an isolated neutral Zn–Ba atom pair (head-on impact, CM-frame energies, lowest electronic state obtained) was studied in scalar-relativistic PBE0 (remark: not checked against measurements), where its closest-approach distance at 1000 eV equals 0.651 Å and its closest-approach distance at 3000 eV equals 0.4631 Å.

Within r2SCAN meta-GGA, an O dangling bond (backed by one Si) near the interface of SiO2 on Si(111) (model 2) (0.7 Å into the amorphous SiO2 from interface 2) (remark: one site in one model; the same calculation in HSE06 missed its lab check) is found to have a trap energy ET − EV for the 0/-1 transition, referenced to the Si valence band of 0.16 eV.

A Cl atom occupying an As lattice site in zincblende GaAs (F4̄3m) (defects of charge +2 at 1 × 10²⁰ cm⁻³, no scattering by free electrons or holes) was studied in PBEsol (partly with r2SCAN force constants) + T-matrix and Boltzmann transport (remark: the same calculation in r2SCAN missed its lab check on dopants that give free carriers; the defect's scattering is probably a little low), where its suppression of the phonon thermal conductivity at 300 K equals 50 % and its 1/κ_defective − 1/κ_pristine at 300 K equals 28 m K/kW.

the gas-phase dissociative electron attachment e⁻ + TaCl5(py) → TaCl4(py)⁻ + Cl (py: pyridine) was studied in B2GP-PLYP-D3(BJ)//ωB97X-D3(BJ) (remark: not checked against measurements), where its 0 K thermochemical limit for the reaction equals 2.22 eV.

the reaction Al(dmap)(CH3)* → Al(CH3)* + dmap* on Cu(111) (dmap: 1-dimethylamino-2-propoxide) was studied in harmonic transition-state theory on optB88-vdW//rev-vdW-DF2 (remark: the same calculation in rev-vdW-DF2 missed its lab check on barriers; the saddle has no imaginary mode on a rigid slab; DFT didn't follow the whole path), where its log10 k_fwd (s⁻¹) at 200 °C equals -3.8, its log10 k_fwd (s⁻¹) at 300 °C equals -1.0, its log10 k_fwd (s⁻¹) at 400 °C equals 1.1 and its log10 of the backward rate constant in site⁻¹ s⁻¹ at 300 °C and unit coverages equals 7.8.

Within RPBE + Boltzmann transport, C15 ScAl₂ (Fd3̄m) (remark: the same calculation in r2SCAN missed its lab check) is found to have a λ_mfp at 295 K, from ρλ/ρe-ph of 7.43 nm and a current-weighted electron MFP at 295 K of 8.23 nm.

interstitially dissolved Cu at the (101̄2) twin boundary in TaN of WC type (one solute per 0.69 nm² of boundary area) was studied in RPBE (remark: not checked against measurements), where its minimum segregation energy over all sites, referenced to an interstitial site in bulk TaN (negative = attractive) equals -5.02 eV.

Within LAK + Landauer transport, Si substituting for Co at the asymmetric 61.9° grain boundary (1 -5 5)/(-7 -1 1) (Σ17) in fluorite CoSi2 (most stable configuration found, antisite areal density 7.93 nm⁻²) (remark: the same calculation in r2SCAN missed its lab check on pure metals' clean boundaries; a lower structure may exist; may depend on the cell's size; may not be converged) is found to have a specific resistance of 3.07 fΩ m², a mean reflection coefficient for electrons arriving from the (1 5̄ 5) grain of 71.0 %, a mean reflection coefficient for electrons arriving from the (7̄ 1̄ 1) grain of 70.6 % and a Landauer conductance per unit cross-sectional area of 0.2309 ×10¹⁵ S/m².

The reaction H* + H* → H2(g) (recombinative desorption) at neighbouring atoms of two dimers in one row (Ge-H and Ge-H) on otherwise clean Si(001)-2×1, with its top three layers of Ge (surface cell area 2.36 nm²) was studied in rev-vdW-DF2//r2SCAN+rVV10 (remark: not checked against measurements; a state with two lone dangling bonds may have a lower, spin-polarized form; includes a rearrangement after desorption), where its E_des of the gaseous product equals -0.17 eV.

Within LAK + Boltzmann transport with a constant relaxation time, Y5Si3H (P63/mcm) (r2SCAN structure) (remark: the same calculation in r2SCAN missed its lab check on Hall coefficients for a constant mean free path; a lower, magnetic state may exist; the mean Hall coefficient's sign depends on the scattering that is assumed; so anisotropic that a polycrystal's value can lie far from the mean) is found to have an ordinary RH (B ∥ a, B → 0, 295 K) of -13.3 ×10⁻¹⁰ m³/C, an ordinary Hall coefficient R0 in the low-field limit (T = 295 K, H ∥ c, negative for electrons) of 24.9 ×10⁻¹⁰ m³/C and a direction-averaged ordinary low-field Hall coefficient RH at 295 K (negative for electrons) of -0.604 ×10⁻¹⁰ m³/C.

Bis(cyclopentadienyl)ruthenium adsorbed on a full inhibitor layer of acetylacetone (enol) (bound by Hacac → C5H7O2* + ½ H2; 2.5 per nm²), less one molecule per cell, on Ru (0001), bare (1.57 nm² surface unit cell) was studied in transition-state theory on r2SCAN+rVV10 (remark: not checked against measurements; with estimated vibrations), where its activation energy of non-dissociative desorption at 250 °C (Arrhenius) equals 0.75 eV, its log10 of the desorption prefactor of the molecularly adsorbed species in s⁻¹ at 250 °C equals 16.3, its log10 of the first-order rate constant for molecular desorption in s⁻¹ at 150 °C equals 7.3, its log10 of the first-order rate constant for molecular desorption in s⁻¹ at 250 °C equals 9.0 and its log10 of the first-order rate constant for molecular desorption in s⁻¹ at 350 °C equals 10.2.

Within RPBE + transition-state theory with r2SCAN vibrations, the Sc vacancy in AlSc (Pm3̄m) (remark: the same calculation in r2SCAN missed its lab check on diffusion in compounds) is found to have a log10 of the defect diffusion coefficient in cm²/s at 300 °C of -12.4.

Within r2SCAN+rVV10, the reaction Mo(cht)(CO)3 → C10H7MoO3* + H* (by C-H scission; Mo(cht)(CO)3 = tricarbonyl(cycloheptatriene)molybdenum) at a full inhibitor layer of acetylacetone (enol) (bound by Hacac → C5H7O2* + ½ H2; 2.7 per nm²) on bare W(110) (1.48 nm² cell) (remark: not checked against measurements; a product has no bond to the surface, and might desorb) is found to have an energy of the adsorbed products relative to the separated reactants of -0.37 eV.

MoF4 adsorbed on Si-terminated tetragonal MoSi2(112) was studied in detailed balance with unit sticking on rev-vdW-DF2 (remark: this method missed its lab check on binding energies; some starts fell apart, so it may be short-lived), where its log10 k_des (s⁻¹) at 200 °C equals -12.3, its log10 k_des (s⁻¹) at 300 °C equals -7.0 and its log10 k_des (s⁻¹) at 400 °C equals -3.2.

Hydrogen trapped by the tantalum vacancy in TaB₂ (P6/mmm) (H coordination: 1 B, incl. E_f(V_Ta) vs. elemental Ta, H source: H₂ gas) was studied in PBEsol on rescaled r2SCAN geometries (remark: not checked against measurements; the real crystal is probably full of vacancies, unlike this ideal one), where its energy of solution ΔE_sol (ZPE not included) equals 1.94 eV and its ΔE_sol (with r2SCAN ZPE correction) equals 2.01 eV.

Within B2GP-PLYP-D3(BJ)//ωB97X-D3(BJ), gaseous W(O)Me⁺ (triplet, cation of: methyloxotungsten) (remark: the singlet is spin-contaminated, so the true gap is probably about twice this) is found to have an E(singlet) − E(triplet) of 0.28 eV.

SiO₂ (P3₁21) (trigonal α-quartz lattice, stretched along [101̄1], other strains unconstrained) was studied in RPBE (remark: the same calculation in r2SCAN missed its lab check; the indices depend on the axes' setting, which may be turned 180° about c from the usual one), where its ideal strength in tension (first peak of the true stress vs. strain curve) equals 42.2 GPa.

Within r2SCAN+rVV10 on rescaled rev-vdW-DF2 geometries, one indium atom substituting for nickel in the uppermost plane of the nickel-terminated (100) face of delta-Ni₂Si (In relaxes to an off-site position, axes chosen so that b < a < c) (remark: the same calculation in rev-vdW-DF2 missed its lab check on pure metals) is found to have an impurity segregation energy, E(this site) − E(same site type 4.4 Å deep) of -3.02 eV.

InCl3 adsorbed on amorphous InGaZnO4 with 6.9 OH per nm² (coverage 0.86 per nm², intact) was studied in RPBE-D3//r2SCAN+rVV10 (remark: not checked against measurements; partly dissociated, with a bond stretched by over 18%; one small patch, and a learned potential made the glass; counts from the monomer, though the vapour can be largely dimers; the surface is metastable, as it has a lower form; a bond of the surface opens), where its electronic adsorption energy ΔE_ads, exothermic negative equals -2.19 eV.

Within PBE0-D3(BJ)//ωB97X-D3(BJ), the gas-phase electron-impact dissociative ionization e + Mn(OH)(CO)₃ → Mn(OH)(CO)₂⁺ + CO + 2e (remark: not checked against measurements) is found to have a 0 K thermochemical limit for the reaction of 7.90 eV.

Within r2SCAN ΔSCF on HSE06 geometries, a Si atom (bonded to 1 H at 1.59 Å and 4 O at 1.64 to 1.81 Å; bonded to the added H; 2.4 Å into the amorphous SiO2 from the interface) at interstitial H (charge -1; 0.9 Å into the amorphous SiO2 from the interface) in a stack of amorphous HfO2 on amorphous SiO2 (remark: atoms' shifts narrowly missed their lab check; one small model of the interface; the frozen core made Si's shifts 12% too large in test molecules; not converged with the cell's size) is found to have a Si 2p chemical shift from the average binding energy in the bulk-like region of the amorphous SiO₂ in the absence of the defect of -0.38 eV.

A Mn atom occupying a Si lattice site in 4H-SiC (P6₃mc) (4H polytype, charge 0, spin 3/2, on the hexagonal site of Si, about C3v symmetry, nucleus: C with 3 Si at 1.84 to 1.85 Å and 1 Mn at 2.00 Å, 2.0 Å from the atom with the most spin) was studied in HSE06 hybrid DFT (remark: may be spin-contaminated), where its smallest-magnitude principal value of the ¹³C hyperfine tensor equals -2.28 MHz, its ¹³C hyperfine principal value A2 (intermediate in magnitude) equals -2.28 MHz, its largest-magnitude principal value of the ¹³C hyperfine tensor equals 6.52 MHz and its core-polarization contribution to the ¹³C isotropic hyperfine coupling constant equals -0.45 MHz.

Within r2SCAN on PBEsol geometries, antisite disorder in Al3Sc (Pm-3m) (long-range order parameter 0.74, where 1 is ordered and 0 random) is found to have a density of states at the Fermi level of 0.43 states/(eV atom) and an energy per atom relative to the perfect crystal of 0.145 eV atom⁻¹.

Mn in an interstitial position in ordered Ge₀.₂₅Si₀.₇₅ (P4̄m2) (alloy with an ordered atomic arrangement) was studied in DD-RSH-CAM, where its shortest Mn–Si separation, defect charge +2 equals 2.51 Å, its shortest Mn–Si separation, defect charge +1 equals 2.50 Å and its shortest Mn–Si separation, defect charge 0 equals 2.49 Å.

the bcc Mo(110) / 4 atomic planes of fcc Al(111) / bcc Mo(110) junction (listed from the bottom up, strained by up to 2.8%, close-packed rows parallel) was studied in r2SCAN meta-GGA (remark: an idealized interface; a layer is distorted or partly rebuilt), where its interfacial separation between Al and the underlying Mo equals 2.14 Å and its shortest distance from atoms of the lower Mo slab to atoms of the Al layer equals 2.63 Å.

Within B2GP-PLYP-D3(BJ)//ωB97X-D3(BJ), ion-pair production in the gas phase (e + HfH₃ → HfH₂⁺ + H⁻ + e) (remark: not checked against measurements) is found to have a 0 K thermochemical limit for the reaction of 9.61 eV.

the reaction Rh(cod)(Cp)* → Rh(Cp)* + cod* on Rh(111) precovered with 5.7 NH per nm² (1.57 nm² cell, cod: 1,5-cyclooctadiene) was studied in harmonic transition-state theory on RPBE//rev-vdW-DF2 (remark: DFT didn't follow the whole path; may be too fast, as any rise to the separated fragments isn't counted), where its log10 of the reactive uptake coefficient at 300 °C, excluding site blocking by the layer equals -32.3.

Within scalar-relativistic ωB97M-V, an isolated neutral C–Co atom pair (lowest-energy electronic solution found, vs. two non-interacting atoms) (remark: not checked against measurements) is found to have a potential energy of interaction with the atoms 0.1 Å apart of 11472.1 eV, a potential energy of interaction with the atoms 0.125 Å apart of 7987.0 eV, a potential energy of interaction with the atoms 0.15 Å apart of 5809.2 eV, a potential energy of interaction with the atoms 0.2 Å apart of 3313.9 eV, a potential energy of interaction with the atoms 0.25 Å apart of 2035.3 eV and a potential energy of interaction with the atoms 0.3 Å apart of 1332.2 eV.

Within transition-state theory on rev-vdW-DF2//r2SCAN+rVV10, the reaction O-H* + HfCp(NMe2)3 → O-Hf(C5H5)(NMe2)2* + HNMe2 (HfCp(NMe2)3 = (cyclopentadienyl)tris(dimethylamido)hafnium) at a full inhibitor layer of aniline (bound by aniline + OH* → C6H6N* + H2O; 4.2 per nm²) on amorphous HfO2 with 6.7 OH per nm² (1.19 nm² cell, gas at 10 Pa) (remark: not checked against measurements; a surface atom is drawn up, over an unknown barrier; an unconfirmed saddle; one patch of a glass that a learned potential made; with estimated vibrations) is found to have an Arrhenius activation energy for reaction from the adsorbed state (250 °C) of 2.23 eV, a common logarithm of the forward reaction rate coefficient (per second, from the adsorbed state) at 250 °C of -13.4 and a base-10 logarithm of the reactive sticking coefficient, 250 °C of -27.4.

Within harmonic transition-state theory on r2SCAN+rVV10//rev-vdW-DF2, the reaction CHNH2* → CNH2* + H* on Si-terminated PtSi(011) (axes b < a < c) (remark: the same calculation in rev-vdW-DF2 missed its lab check on barriers; the surface itself rearranges) is found to have a log10 of the backward rate constant in site⁻¹ s⁻¹ at 300 °C and unit coverages of 1.0.

Within rev-vdW-DF2, the elementary step CH₃C(O)CHCCH* → CH₃CCHCCH* + O* at the Al/Ir-terminated (110) surface of IrAl is found to have a stretched C-O bond length in the TS geometry (bond breaking) of 1.89 Å, a magnitude of the TS imaginary frequency with the slab atoms held fixed of 397 cm⁻¹, a q_ads(TS), net Bader charge of -2.16 e and a ΔE_ZPE‡ for the forward reaction of -0.08 eV.

Within r2SCAN meta-GGA, an O atom (bonded to 4 In; 3.12 Å from the defect) at an O vacancy (charge 0; the missing O was bonded to 4 In; nearest metals In at 2.0 Å, In at 2.1 Å, In at 2.3 Å, In at 2.4 Å and In at 3.5 Å) in indium zinc oxide (amorphous, 5 In per 1 Zn) (remark: not checked against measurements; a learned potential made the glass; it may ionize in a larger cell; with the core hole its sign may differ) is found to have an initial-state O 1s core-level shift (CLS) from the mean O binding energy in the defect-free film of 0.24 eV and a defect-induced initial-state shift in the O 1s binding energy of the same atom of 0.05 eV.